{"formula": "ZnAl2S4(100) (Fd-3m) covered by HfZrO4(001) (P2_1) [ferroelectric hafnia (100)]", "xc": "r2SCAN+rVV10 with HSE06 band edges", "valence offset (film less substrate) [eV]": -1.91, "conduction offset (film less substrate) [eV]": 0.395}
{"formula": "Fd-3m Si(110) on P-4m2 Si3Ge(112) [diamond structure (110)]", "xc": "r2SCAN+rVV10 with HSE06 band edges", "valence offset (film less substrate) [eV]": -0.281, "conduction offset (film less substrate) [eV]": 0.00989, "measured": "the interface of Si with Si0.75Ge0.25: valence band offset 180 meV (Si0.75Ge0.25's edge is the higher, film, strained, on unstrained Si (y = 0), error 60 meV, in situ x-ray photoemission), conduction band offset 0 eV (in size, film, strained, on unstrained Si (y = 0), error 60 meV, in situ x-ray photoemission)"}
{"formula": "RbLuS2(0001) (R-3m) covered by LaNbO4(22-1) (C2/c)", "xc": "r2SCAN+rVV10 with HSE06 band edges", "valence offset (film less substrate) [eV]": -4.53, "conduction offset (film less substrate) [eV]": -2.50}
{"formula": "CdZnTe2(100) (P-4m2) [zincblende (110)] covered by HgCdTe2(001) (P-4m2) [zincblende (100)]", "xc": "r2SCAN+rVV10 with HSE06 band edges", "valence offset (film less substrate) [eV]": 0.0882, "conduction offset (film less substrate) [eV]": -1.01}
{"formula": "I4/mcm BaTe2(100) on P63/mmc MoSe2(0001)", "xc": "r2SCAN+rVV10 with HSE06 band edges", "valence offset (film less substrate) [eV]": 0.964, "conduction offset (film less substrate) [eV]": 0.643}
{"formula": "FeS2(100) (Pa-3) covered by MgSe(100) (Fm-3m)", "xc": "r2SCAN+rVV10 with HSE06 band edges", "valence offset (film less substrate) [eV]": 0.173, "conduction offset (film less substrate) [eV]": 0.471}
{"formula": "AgAlTe2(101) (I-42d) covered by Nb2O5(100) (C2/c)", "xc": "r2SCAN+rVV10 with HSE06 band edges", "valence offset (film less substrate) [eV]": -3.55, "conduction offset (film less substrate) [eV]": -1.40}
{"formula": "P4/nmm Ba2OTe(001) on Fm-3m GeTe(110)", "xc": "r2SCAN+rVV10 with HSE06 band edges", "valence offset (film less substrate) [eV]": -0.742, "conduction offset (film less substrate) [eV]": 1.39}
{"formula": "CaS(100) (Fm-3m) covered by BaTiO3(100) (Amm2)", "xc": "r2SCAN+rVV10 with HSE06 band edges", "valence offset (film less substrate) [eV]": -1.81, "conduction offset (film less substrate) [eV]": -1.69}
{"formula": "Ba2TiO4(001) (P2_1/c) covered by Ag2ZnSiS4(010) (Pc)", "xc": "r2SCAN+rVV10 with HSE06 band edges", "valence offset (film less substrate) [eV]": 0.480, "conduction offset (film less substrate) [eV]": -2.30}
{"formula": "BaZrO3(110) (Pm-3m) covered by Rb2PtCl6(110) (Fm-3m)", "xc": "r2SCAN+rVV10 with HSE06 band edges", "valence offset (film less substrate) [eV]": -0.841, "conduction offset (film less substrate) [eV]": -2.51}
{"formula": "P21/c La2Si2O7(100) on I4/mcm BaTe2(100)", "xc": "r2SCAN+rVV10 with HSE06 band edges", "valence offset (film less substrate) [eV]": -2.71, "conduction offset (film less substrate) [eV]": 3.16}
{"formula": "SiO2(10-10) (P3_221) covered by AcBr3(10-10) (P6_3/m), lattice match 3", "xc": "r2SCAN+rVV10 with HSE06 band edges", "valence offset (film less substrate) [eV]": 2.04, "conduction offset (film less substrate) [eV]": -0.894}
{"formula": "Ba3P4(010) (Fdd2) covered by Xe(100) (Fm-3m), lattice match 3", "xc": "r2SCAN+rVV10 with HSE06 band edges", "valence offset (film less substrate) [eV]": -4.83, "conduction offset (film less substrate) [eV]": 1.07}
{"formula": "CuGaSe2(101) (I-42d) covered by AgAlO2(10-10) (P6_3/mmc)", "xc": "r2SCAN+rVV10 with HSE06 band edges", "valence offset (film less substrate) [eV]": -1.72, "conduction offset (film less substrate) [eV]": -0.203}
{"formula": "R3c BiAlO3(11-20) on P42/mnm TiO2(100)", "xc": "r2SCAN+rVV10 with HSE06 band edges", "valence offset (film less substrate) [eV]": -0.0498, "conduction offset (film less substrate) [eV]": 0.256}